Simulation summary

Calculations on Sn$_{4}$ZnSe$_{5}$ (space group R$\bar{3}$m, No. 166) with HSE yield a theoretical E$_{gap}$ of 0.0 eV.

With B3PW91, we obtain for PtZr$_{3}$S$_{6}$Se$_{2}$ (space group P3m1, No. 156) a theoretical E$_{gap}$ of 1.5 eV.

With DFT-LDA, we obtain for Cu$_{2}$Rh$_{3}$Ba (space group P6/mmm, No. 191) a theoretical E$_{gap}$ of 0.0 eV.

With GGA-PBEsol, we obtain for WTiHf$_{4}$ (space group Amm2, No. 38) a theoretical E$_{gap}$ of 0.0 eV.

Calculations on BeSb$_{2}$ (space group P2$_{1}$/c, No. 14) (at 5 gigapascals) with PBEsol0 yield a theoretical E$_{gap}$ of 1.5 eV.

Calculations on BeCdSeTe (space group P3m1) with evGW@r2SCAN yield a theoretical E$_{gap}$ of 2.8 eV.

With HSE, we obtain for Ge$_{2}$Te$_{3}$ (space group P$\bar{3}$1m, No. 162) a theoretical E$_{gap}$ of 0.0 eV.

Calculations on Ga$_{2}$Fe (space group Fddd, No. 70) with PBE0 (remark: doubtful: the step to a band edge, which was taken from another method's bands, may not hold here) yield a theoretical E$_{gap}$ of 1.2 eV.

With SCAN+rVV10, we obtain for Co$_{2}$FeZr$_{2}$ (space group Immm, No. 71) a theoretical E$_{gap}$ of 0.0 eV.

With PBEsol+SOC, we obtain for In$_{3}$Fe$_{2}$ (space group P$\bar{3}$m1, No. 164) a theoretical E$_{gap}$ of 0.0 eV.

Calculations on TiSe$_{3}$ (space group Cmcm, No. 63) (+2.4% (010) biaxial strain, out-of-plane dimension fixed) with HSE06+D3(BJ) yield a theoretical E$_{gap}$ of 0.6 eV.

Calculations on C8H10N2O6 (space group P1) (at 4.5 GPa) with DD-RSH-CAM yield a theoretical E$_{gap}$ of 6.0 eV.

Calculations on Sn$_{3}$Nb$_{2}$SSe$_{9}$ (space group P3m1, No. 156) with HSE yield a theoretical E$_{gap}$ of 0.0 eV.

With GGA-PBEsol, we obtain for Hg$_{5}$CdS$_{2}$Te$_{4}$ (space group P3m1, No. 156) a theoretical E$_{gap}$ of 0.0 eV.

Calculations on Co$_{2}$RuMgC (space group P4/mmm, No. 123) (+3% (001) biaxial strain) with PBEsol+SOC yield a theoretical E$_{gap}$ of 0.0 eV.

With DD-RSH-CAM, we obtain for La$_{2}$MgO$_{4}$ (space group Cmce, No. 64) a theoretical E$_{gap}$ of 5.9 eV.

Calculations on CoPSe (space group P2$_{1}$3, No. 198) (at the lattice parameters of CoPS) with HSE yield a theoretical E$_{gap}$ of 1.8 eV.

Calculations on Sb$_{4}$Te$_{3}$ (space group R$\bar{3}$m, No. 166) (sheared by +1.8% between the [11$\bar{2}$0] and [0001] axes) with r²SCAN yield a theoretical E$_{gap}$ of 0.0 eV.

Calculations on AuAg$_{3}$Se$_{6}$ (space group P$\bar{1}$, No. 2) with HSE yield a theoretical E$_{gap}$ of 0.0 eV.

Calculations on W$_{2}$AlNaO$_{8}$ (space group P$\bar{3}$m1, No. 164) with HSE yield a theoretical E$_{gap}$ of 6.2 eV.

With HSE, we obtain for PtHf$_{2}$Zr$_{2}$Se$_{10}$ (space group P3m1, No. 156) (-1.5% strain applied along the [11$\bar{2}$0] axis) a theoretical E$_{gap}$ of 0.6 eV.

With HSE, we obtain for Ni$_{6}$PdIr$_{2}$Ru$_{3}$ (space group Pmm2, No. 25) a theoretical E$_{gap}$ of 0.0 eV.

Calculations on Pt$_{3}$SnS$_{4}$Se$_{4}$ (space group P3m1, No. 156) (at 0.5 gigapascals) with DFT-LDA yield a theoretical E$_{gap}$ of 0.0 eV.

With HISS, we obtain for Pt$_{9}$Mn$_{2}$Mg (space group P4/mmm, No. 123) a theoretical E$_{gap}$ of 0.0 eV.

Calculations on WV$_{2}$Ti (space group Immm, No. 71) (-2% (100) biaxial strain) with HSE yield a theoretical E$_{gap}$ of 0.0 eV.

With HSE, we obtain for Pd$_{4}$Co$_{3}$Fe$_{8}$Mn (space group P4mm, No. 99) a theoretical E$_{gap}$ of 0.0 eV.

With r2SCAN+D3(BJ), we obtain for Ru$_{2}$TaZrBa$_{4}$O$_{12}$ (space group R$\bar{3}$m, No. 166) a theoretical E$_{gap}$ of 0.0 eV.

Calculations on AlNi$_{2}$Hf$_{2}$As (space group I$\bar{4}$2d, No. 122) (+1% strain applied along the [001] axis) with GW (G₀W₀@HSE06) yield a theoretical E$_{gap}$ of 1.0 eV.

Calculations on MgTiZnGa (space group Pmmm) with HSE yield a theoretical E$_{gap}$ of 0.0 eV.

Calculations on a sheet of AlSe (+2% biaxial strain in its plane) with HSE06@PBE yield a theoretical E$_{gap}$ of 2.6 eV.

Calculations on C4H12Br4FeP (space group F-43m) (at 2 GPa) with evGW0@r2SCAN yield a theoretical E$_{gap}$ of 5.3 eV.

Calculations on K$_{2}$N$_{2}$F (space group C2/m, No. 12) with r2SCAN+rVV10 yield a theoretical E$_{gap}$ of 0.0 eV.